DFT results

Task: estimate the r²SCAN+rVV10 result for Sc3TeCl7 (#156).
Answer: conduction-band effective mass 2.20 m₀

Task: estimate the r²SCAN+rVV10 result for NaCl-type LuBi.
Answer: CIELAB lightness 72, a* value 0.00, CIE 1976 b* coordinate 1 and chroma (C*_ab) 1

Task: estimate the DFT (r2SCAN) result for NdIrSi3 (#107).
Answer: bulk modulus B 135 GPa

Task: estimate the DFT (r2SCAN) result for CaLaNiAu (#38).
Answer: minimum Ni–Au interatomic distance 2.73 angstrom, minimum La–Ni interatomic distance 3.00 angstrom and minimum Ca–Au interatomic distance 3.03 angstrom

Task: estimate the DFT (r2SCAN) result for Sr3Au4Zn7 (#12).
Answer: real part of the dielectric constant at a wavelength of 633 nm -13 and imaginary part of the dielectric function at 633 nm 15

Q: What does DFT (r2SCAN) give for YMnCoP2 (#119)?
A: The free-carrier plasma frequency is 3.85 eV, the rms band velocity at the Fermi level is 4.73 ×10⁵ m/s, the ρλ is 15.9 ×10⁻¹⁶ Ω m², the ω_p,min is 3.30 eV, the largest intraband plasma frequency is 4.75 eV and the product of bulk resistivity and mean free path (ρ_0λ) along the optimal axis is 10.9 ×10⁻¹⁶ Ω m².

Q: What does DFT (r2SCAN) give for ZrFeCoSn (#216)?
A: The N(E_F) with SOC is 0.34 per eV per atom.

Task: estimate the DFT (r2SCAN) result for LaY3Co8P8 (#123).
Answer: formation enthalpy -1.03 eV per atom

Task: estimate the r²SCAN+U result for Ba2NiTe3O12 (#166).
Answer: G-modulus 51.2 GPa, Young's modulus (Y) 130 GPa, Poisson's ratio σ 0.26, theoretical density 5.81 g/cm³, B 91.6 GPa and universal anisotropy 1.3

Task: estimate the DFT (r2SCAN) result for La4PtZn3 (#123).
Answer: ρλ along the worst axis 26.2 ×10⁻¹⁶ Ω m²

Q: What does DFT (r2SCAN) give for Ca4AgIn (#11)?
A: The interband part of Im ε(ω) at a photon energy of 3 eV is 3.9 and the interband part of Im ε(ω) at a photon energy of 5 eV is 3.8.

Q: What does hybrid DFT (HSE06) give for CsScPo2 (#194)?
A: The calculated E_g^dir is 1.82 eV, the calculated fundamental gap including spin–orbit effects is 0.47 eV and the calculated spin-orbit-corrected direct band-gap energy is 0.93 eV.

Q: What does r²SCAN+rVV10 shifted to the HSE06 gap give for BaCeP2 (#166)?
A: The static refractive index n(0) is 3.56, the ε_inf is 12.7, the refractive index at a wavelength of 589 nm is 3.30, the birefringence in the long-wavelength limit is 0.332, the Δn at 589 nm is 0.224 and the direct absorption onset at α = 1 μm⁻¹ is 1.22 eV.

Task: estimate the DFT (r2SCAN) result for PtCu5 (#12).
Answer: mean atomic volume 12.2 Å³/atom

Q: What does DFT (r2SCAN) give for SrCuZnGa2 (#119)?
A: The ρλ along the worst axis is 12.5 ×10⁻¹⁶ Ω m².

Q: What does r²SCAN+rVV10 shifted to the HSE06 gap give for K3CuCl5 (#72)?
A: The index of refraction along a at a wavelength of 589 nm is 1.76, the refractive index along the b axis at 589 nm is 1.75 and the index of refraction for c-polarized light (589 nm) is 1.84.